First-principles data

According to r²SCAN ΔSCF on r²SCAN+rVV10 geometries, a Mo atom (in Cl2MoO2; bonded to 2 O and 2 Cl, and to 2 F of the surface) of reacted MoO2Cl2 (turned into Cl2FMoO2 (with F from the slab, on F and Ga)) on GaN(10-10), with one F on each top Ga and one H on each top N (adsorbed at a surface density of 1.01 × 10¹⁴ per cm²) (remark: not checked against measurements; other products may be lower; less sure for a transition metal in a compound) has an initial-state contribution to the Mo 3d5/2 core-level shift relative to Mo bonded to 2 O and 2 Cl in gas-phase MoO$_2$Cl$_2$ of 1.11 eV.
According to r²SCAN ΔSCF on r²SCAN+rVV10 geometries, a Mo atom (bonded to 6 F) of intact adsorbed MoF6 on surface-fluorinated ($\bar{1}$11)-oriented monoclinic HfO$_2$ (fluorine areal density 18.3 nm⁻²) (adsorbed at a surface density of 0.76 × 10¹⁴ per cm²) (remark: not checked against measurements; the surface is metastable, as it has a lower form; a bond of the surface opens; less sure for a transition metal in a compound) has a Mo 3d5/2 CLS in the initial-state approximation, relative to Mo bonded to 6 F in an isolated MoF$_6$ molecule of 1.12 eV.